Within PBEsol, a rhombohedral YCaTeSe(11-20) slab in R3m (4.2 Å slab) is found to have a specific surface energy of 0.8 J/m².
an orthorhombic Au2Rb2SeTe(010) slab in Amm2 (7.0 Å slab) was studied in PBEsol (remark: doubtful: the cells may differ in a second way, such as a distortion that only some of them made, so their differences needn't come from the stated change), where its specific surface energy equals 0.1 J/m².
a tetragonal Ru5TiSi4(101) slab in P4/mmm (11.5 Å slab) was studied in PET-MAD-S 1.6 (machine-learned potential), where its specific surface energy equals 2.7 J/m².
a tetragonal Ni2PdCo3(110) slab in P4/mmm (3.5 Å slab) was studied in HISS (remark: doubtful: it includes the strain energy of another functional's geometry), where its specific surface energy equals 1.2 J/m².
Within HSE06, an orthorhombic GaPt2Sc2(100) slab in Immm (6.3 Å slab) (remark: doubtful: it includes the strain energy of another functional's geometry) is found to have a specific surface energy of 1.7 J/m².
a tetragonal Zn4STe3(100) slab in I-42m (11.8 Å slab) was studied in PBEsol+D3 (remark: doubtful: it includes the strain energy of another functional's geometry), where its specific surface energy equals 0.9 J/m².
The (010) surface of Cd5S3SeTe in Imm2 (8.5 Å film) was studied in PET-OMat-S+D3(BJ) (machine-learned potential), where its specific surface energy equals 0.5 J/m².
The (101) surface of PtCuGa4 in P4/mmm (13.5 Å film) was studied in r2SCAN+SOC (remark: doubtful: it includes the strain energy of another functional's geometry), where its specific surface energy equals 1.0 J/m².
The (100) surface of Li2SrAsH in Cmcm (8.4 Å film) was studied in HISS (remark: doubtful: it includes the strain energy of another functional's geometry), where its specific surface energy equals 0.7 J/m².
Within SOGGA, a monoclinic Mn3NaO6(010) slab in C2/m (4.2 Å slab) (remark: doubtful: it includes the strain energy of another functional's geometry) is found to have a specific surface energy of 1.4 J/m².
The (100) surface of SrMn2C2 in I4/mmm (3.5 Å film) was studied in r²SCAN, where its specific surface energy equals 1.7 J/m².
a tetragonal NiTa(001) slab in P4/nmm (5.8 Å slab) was studied in HISS+SOC (remark: doubtful: it includes the strain energy of another functional's geometry), where its specific surface energy equals 4.2 J/m².
Within HSE06, a trigonal Ag2KRbTe2(11-20) slab in P-3m1 (11.8 Å slab) is found to have a specific surface energy of 0.3 J/m².
a tetragonal CrEuO4(100) slab in I41/amd (7.3 Å slab) was studied in SevenNet-0 (machine-learned potential), where its specific surface energy equals 0.3 J/m².
an orthorhombic PdScSi(001) slab in Pnma (14.9 Å slab) was studied in r2SCAN+SOC, where its specific surface energy equals 1.9 J/m².
Within MACE-MPA-0 (machine-learned potential), a hexagonal AgAuSr(11-20) slab in P-6m2 (11.8 Å slab) is found to have a specific surface energy of 0.6 J/m².
The (101) surface of Ca5PdAg4 in P4/mmm (3.5 Å film) was studied in r²SCAN, where its specific surface energy equals 0.8 J/m².
Within r2SCAN+rVV10, a tetragonal AlIn4Ti5(101) slab in P4/mmm (8.7 Å slab) (remark: doubtful: it includes the strain energy of another functional's geometry) is found to have a specific surface energy of 1.9 J/m².
Within r2SCAN+SOC, a tetragonal CuNiCo(100) slab in P4/nmm (3.7 Å slab) (remark: doubtful: it includes the strain energy of another functional's geometry) is found to have a specific surface energy of 2.3 J/m².
a tetragonal Ga2MoNb2(100) slab in P4/mbm (13.5 Å slab) was studied in SevenNet-0 (machine-learned potential), where its specific surface energy equals 2.3 J/m².
Within MACE-MPA-0 (machine-learned potential), an orthorhombic PtNbSi(110) slab in Pnma (8.2 Å slab) is found to have a specific surface energy of 2.0 J/m².
Within SevenNet-0 (machine-learned potential), the (010) surface of RbNbS3 in Cmc21 (6.1 Å film) is found to have a specific surface energy of 0.1 J/m².
an orthorhombic Ag2Pd(001) slab in Pnma (9.1 Å slab) was studied in r²SCAN, where its specific surface energy equals 1.2 J/m².
The (11-20) surface of Ta2V2CN3 in P3m1 (7.8 Å film) was studied in r²SCAN, where its specific surface energy equals 1.6 J/m².